Simulation summary

At the r2SCAN level, ordered LiSn0.5Ge0.5 in P4/mmm shows a total magnetic moment per atom of 0.00 μ_B/atom.